First-principles data

* Pt₁₆ZrSn₁₅ in P6̄m2: r2SCAN+SOC density of states within about 0.4 eV of the Fermi level 0.350 states/eV per atom
* VIr2Zn in P4/mmm, Cu substituting for Zn, 1 in 8: PBEsol density of states within about 0.4 eV of the Fermi level 0.766 states/eV per atom
* Sr₂Cu₃Se₂O₂ in I4/mmm: PBEsol (remark: doubtful: a missing or small moment may come from starting with too little spin, or none) density of states within about 0.4 eV of the Fermi level 0.266 states/eV per atom
* Sr₄Cu₄Sc₃AlN₄ in I4mm: r2SCAN+D3(BJ)-ATM+SOC density of states within about 0.4 eV of the Fermi level 0.272 states/eV per atom
* Hf₃S₂SeTe₃ in Cm, neutral Hf monovacancy (next to 3 S, 2 Se and 1 Te), simulation box of 27 atoms: HISS (remark: doubtful: the cell, or its vacuum, may be too small for this result) density of states within about 0.4 eV of the Fermi level 0.003 states/eV per atom
* InAl2PAs2 in C2/m: PBEsol density of states within about 0.4 eV of the Fermi level 0.373 states/eV per atom
* Pd3CuO6 in Cmmm: r2SCAN density of states within about 0.4 eV of the Fermi level 0.317 states/eV per atom
* MgTiCu₄ in P4/mmm: AM05 density of states within about 0.4 eV of the Fermi level 0.590 states/eV per atom, spin polarisation near the Fermi level 3.39 %, largest spin moment on one atom 0.157 μB
* Hf₂Ta₂S₅Se₃ in P3m1: rVV10 density of states within about 0.4 eV of the Fermi level 0.366 states/eV per atom
* LaCuAlSi₂ in I4̄m2: r2SCAN+SOC density of states within about 0.4 eV of the Fermi level 0.388 states/eV per atom
* La₂Au₃AgAl₄ in P4̄m2: HSEsol density of states within about 0.4 eV of the Fermi level 0.437 states/eV per atom
* CaLaPdCu in F4̄3m, Sr replacing La, substituted fraction x = 1/8: HISS density of states within about 0.4 eV of the Fermi level 0.531 states/eV per atom
* ScAgCuIn in F4̄3m: BEEF-vdW density of states within about 0.4 eV of the Fermi level 0.389 states/eV per atom
* C15 TaCr₂, Au replacing Cr, substituted fraction x = 1/16: r2SCAN+rVV10 density of states within about 0.4 eV of the Fermi level 0.915 states/eV per atom
* Ti₂Pd₉Al in P4/mmm, Ga replacing Al, substituted fraction x = 1/4: PBEsol density of states within about 0.4 eV of the Fermi level 0.490 states/eV per atom
* Ti₃Ta₂Nb₂Ru₇ in Pm: TM density of states within about 0.4 eV of the Fermi level 0.559 states/eV per atom
* Sc₃SbSe₂ in C2/c, S replacing Se (site 1 of 2), substituted fraction x = 1/12: optB88-vdW density of states within about 0.4 eV of the Fermi level 0.545 states/eV per atom
* La2PdSi3 in Fmmm: PBEsol density of states within about 0.4 eV of the Fermi level 0.463 states/eV per atom
* ordered ScP₀.₅As₀.₅ in R3̄m, neutral P monovacancy, simulation box of 28 atoms: PBEsol density of states within about 0.4 eV of the Fermi level 0.260 states/eV per atom
* CaCo₂BP in I4mm, Fe replacing Co, substituted fraction x = 1/10: r2SCAN+rVV10 density of states within about 0.4 eV of the Fermi level 0.397 states/eV per atom
* Sc₄As₃Se in Cmmm: MS1 density of states within about 0.4 eV of the Fermi level 0.249 states/eV per atom
* BaAgGaGe₂ in I4̄m2, Pb replacing Ga, substituted fraction x = 1/5: r2SCAN density of states within about 0.4 eV of the Fermi level 0.293 states/eV per atom
* CoPdGe₂Si₂ in R3m, In replacing Si (4-fold site), substituted fraction x = 1/8: SG4 density of states within about 0.4 eV of the Fermi level 0.345 states/eV per atom
* gamma titanium aluminide, As replacing Al, 6.25% As-doped: PBEsol density of states within about 0.4 eV of the Fermi level 0.839 states/eV per atom
* ScAg₃Al₂ in P6₃/mmc, Ta replacing Sc, substituted fraction x = 1/6: r2SCAN+SOC density of states within about 0.4 eV of the Fermi level 0.416 states/eV per atom
* Sc₃CoAl₅ in Amm2, neutral Al monovacancy (6-fold site), simulation box of 36 atoms: HSE06 density of states within about 0.4 eV of the Fermi level 0.451 states/eV per atom
* Co₃Ni₂Cu₂ in R3m, Al replacing Co (next to 9 Co and 3 Ni), 8.33% Al-doped: r2SCAN density of states within about 0.4 eV of the Fermi level 0.838 states/eV per atom, spin polarisation near the Fermi level -62.76 %, net spin moment of the cell 24.25 μB, largest spin moment on one atom 1.950 μB
* Zr₃Ni in Cmcm: r2SCAN+rVV10 density of states within about 0.4 eV of the Fermi level 1.030 states/eV per atom
* Mg2VO4 in Fd-3m, Cu substituting for Mg, 1 in 8: optB88-vdW density of states within about 0.4 eV of the Fermi level 0.343 states/eV per atom, spin polarisation near the Fermi level 97.52 %, net spin moment of the cell 3 μB, largest spin moment on one atom 0.866 μB
* Ca2MgZn3 in P63/mmc: SG4 density of states within about 0.4 eV of the Fermi level 0.545 states/eV per atom
* Ta₃NbW₂Ru₂ in Pmm2, neutral W antisite on the Ta site (site 1 of 3), simulation box of 32 atoms: r2SCAN+SOC density of states within about 0.4 eV of the Fermi level 0.516 states/eV per atom
* Mg2Cu3Zn in P63/mmc, neutral Zn-on-Cu antisite, 36-atom cell: HISS density of states within about 0.4 eV of the Fermi level 0.269 states/eV per atom